Simulation summary

| Compound | Symmetry | Case | Method | Remark | Result |
|---|---|---|---|---|---|
| HfSnSe2Te2 | - | two-dimensional (2D) nanosheet, +4.8% biaxial strain in its plane | PET-OMAD-S (machine-learned potential) | - | strain energy 34.32 meV atom⁻¹; mean normal membrane stress (tension positive) 2.350 N/m |
| CuAl3 | R-3m | +1% biaxial strain in the (11-20) plane | PET-OMat-S (machine-learned potential) | - | strain energy 1.087 meV atom⁻¹; mean in-plane normal stress in the tension-positive convention 1.240 GPa |
| ZrWB4 (zirconium tungsten boride) | P-6m2 | +1.8% shear strain between [1-100] and [0001] | PET-MAD-S 1.6 (machine-learned potential) | - | strain energy 1.814 meV atom⁻¹; shear stress component 3.248 GPa |
| MoS2 | - | sheet, +1.2% biaxial strain in its plane | REBO (force field) | - | strain energy 5.102 meV atom⁻¹; mean normal membrane stress (tension positive) 2.299 N/m |
| wurtzite GaN | P63mc | +3% biaxial strain in the (11-20) plane | DFT (PBEsol) | - | strain energy 22.52 meV atom⁻¹ |
| ordered Hf0.5Zr0.5GeO4 | I-4 | -1% uniaxial strain along [110] | DFT (PBE) | - | strain energy 0.944 meV atom⁻¹; axial stress under uniaxial loading (tensile positive) -2.657 GPa |
| intermetallic LaNi3 | R-3m | -1% uniaxial strain along [1-100] | PET-OMat-S (machine-learned potential) | - | strain energy 0.516 meV atom⁻¹; axial stress under uniaxial loading (tensile positive) -1.087 GPa |
| γ-Ca2SiO4 | Pnma | +2% biaxial strain in the (100) plane, other dimensions held | rigid-ion Morse (force field) | - | strain energy 7.861 meV atom⁻¹; mean in-plane normal stress in the tension-positive convention 4.310 GPa |
| ordered Sn0.5Ge1.5Pb | I-4m2 | +3% uniaxial strain along [100] | PET-MAD-S 1.6 (machine-learned potential) | - | strain energy 4.782 meV atom⁻¹; axial stress under uniaxial loading (tensile positive) 1.715 GPa |
| Si2GeSn | P3m1 | +3% biaxial strain in the (0001) plane, other dimensions held | GFN1-xTB (tight binding) | - | strain energy 18.99 meV atom⁻¹; mean in-plane normal stress in the tension-positive convention 3.708 GPa |
| ordered Cd0.5Zn0.5MnTe2 | Cm | -1% biaxial strain in the (001) plane | MACE-MPA-0 (machine-learned potential) | - | strain energy 0.969 meV atom⁻¹; mean in-plane normal stress in the tension-positive convention -0.467 GPa |
| Ba2Zn3As2O2 | I4/mmm | +3% biaxial strain in the (100) plane | DFT (PBEsol) | doubtful | strain energy 10.82 meV atom⁻¹ |
| LaAgTa2O7 (lanthanum silver tantalum oxide) | I-4m2 | -3% uniaxial strain along [110] | DFT (PBEsol) | - | strain energy 6.712 meV atom⁻¹; axial stress under uniaxial loading (tensile positive) -4.888 GPa |
| HfZr2SiO8 | I-4 | +3% shear strain between [001] and [100] | MACE-MPA-0 (machine-learned potential) | - | strain energy 0.016 meV atom⁻¹; shear stress component 0.076 GPa |
| Sn3Si4Ge7 | R3m | +1.5% biaxial strain in the (0001) plane | DFT (PBE) | - | strain energy 4.400 meV atom⁻¹; mean in-plane normal stress in the tension-positive convention 1.911 GPa |
| VWS2Se2 | - | two-dimensional (2D) nanosheet, +4% uniaxial strain in its plane, at right angles to a shortest lattice vector, other dimensions held | PET-MAD-S 1.6 (machine-learned potential) | - | strain energy 15.35 meV atom⁻¹; uniaxial stress (tension positive) 3.901 N/m |
| rutile TiO2 | P4_2/mnm | +2.4% biaxial strain in the (110) plane | rigid-ion Morse (force field) | - | strain energy 18.22 meV atom⁻¹; mean in-plane normal stress in the tension-positive convention 11.10 GPa |
| ZrGa2-type TiAl2 | - | +2.25% uniaxial strain along [001], other dimensions held | MEAM (force field) | - | strain energy 4.947 meV atom⁻¹; axial stress under uniaxial loading (tensile positive) 4.221 GPa |
| W2SSe3 | - | sheet, -0.5% biaxial strain in its plane | GFN1-xTB (tight binding) | - | strain energy 0.741 meV atom⁻¹; mean normal membrane stress (tension positive) -0.708 N/m |
| SnSe2O6 | Pa-3 | +1.5% uniaxial strain along [001], other dimensions held | PET-MAD-S 1.6 (machine-learned potential) | - | strain energy 0.570 meV atom⁻¹; axial stress under uniaxial loading (tensile positive) 0.766 GPa |
| SnSiGe | Cm | +1.6% biaxial strain in the (100) plane | GFN1-xTB (tight binding) | - | strain energy 5.038 meV atom⁻¹; mean in-plane normal stress in the tension-positive convention 1.920 GPa |
| In2GaAlO6 | R3 | +2% biaxial strain in the (11-20) plane | DFT (PBEsol) | - | strain energy 7.712 meV atom⁻¹; mean in-plane normal stress in the tension-positive convention 5.801 GPa |
| HfSi2O6 | C222 | +2.4% shear strain between [100] and [001] | PET-MAD-S 1.6+D3(BJ) (machine-learned potential) | - | strain energy -0.009 meV atom⁻¹; shear stress component 0.060 GPa |
| intermetallic Fe2CoNi | P4/mmm | -2.25% uniaxial strain along [100] | DFT (PBE) | doubtful: it includes the strain energy of another functional's geometry | strain energy 8.104 meV atom⁻¹ |
| rhombohedral GeTe | - | -2.4% biaxial strain in the (10-10) plane | r2SCAN meta-GGA | - | strain energy 4.735 meV atom⁻¹; mean in-plane normal stress in the tension-positive convention -0.155 GPa |
| VFeBr6 | - | sheet, +1.6% biaxial strain in its plane | SevenNet-l3i5 (machine-learned potential) | not the ground state | strain energy 2.124 meV atom⁻¹; mean normal membrane stress (tension positive) 0.456 N/m |
| Bi3SbSe3Te3 | Cm | +2% biaxial strain in the (001) plane | MACE-MPA-0 (machine-learned potential) | - | strain energy 2.424 meV atom⁻¹; mean in-plane normal stress in the tension-positive convention 0.502 GPa |
| demicheleite-(Br) (BiSBr) | Pnma | +1.2% uniaxial strain along [001] | PET-OMAD-S+D3(BJ) (machine-learned potential) | - | strain energy 0.266 meV atom⁻¹; axial stress under uniaxial loading (tensile positive) 0.299 GPa |
| WZ GaAs | - | -1.5% biaxial strain in the (0001) plane | PET-OMAD-S (machine-learned potential) | - | strain energy 4.941 meV atom⁻¹; mean in-plane normal stress in the tension-positive convention -2.381 GPa |
| GaAlSb2 | P-4m2 | +3% uniaxial strain along [110] | PET-OMat-S (machine-learned potential) | - | strain energy 4.771 meV atom⁻¹; axial stress under uniaxial loading (tensile positive) 1.646 GPa |
| ZnO | F-43m | -0.8% uniaxial strain along [111] | PET-MAD-S 1.6+D3(BJ) (machine-learned potential) | - | strain energy 0.421 meV atom⁻¹; axial stress under uniaxial loading (tensile positive) -1.389 GPa |
| PtNi7Ge7Si | Cm | -1.6% biaxial strain in the (001) plane | SevenNet-0 (machine-learned potential) | - | strain energy 1.789 meV atom⁻¹; mean in-plane normal stress in the tension-positive convention -1.223 GPa |